Simulation summary

Formula	System	Method	Remark	Result
V_O + 2 H near the a-HfO₂/a-Al₂O₃ interface	0.1 Å into the amorphous Al2O3 from interface 1	TASK	one site in one model; a metastable level in HSE06; a nearby site is lower; a lower state of another sort isn't counted; the same calculation in HSE06 missed its lab check	transition level above valence band of amorphous HfO2 (+2/+1) 4.29 eV
O-deficient site (V_O) with added N close to the a-HfO₂/a-SiO₂ interface	1.2 Å into the amorphous HfO2 from interface 1	HISS	one site in one model; a metastable level in HSE06; a nearby site is lower; a lower state of another sort isn't counted; includes a wider rearrangement of the stack; an unsure charge correction; the same calculation in HSE06 missed its lab check	transition level above valence band of amorphous HfO2 (+4/+3) 2.18 eV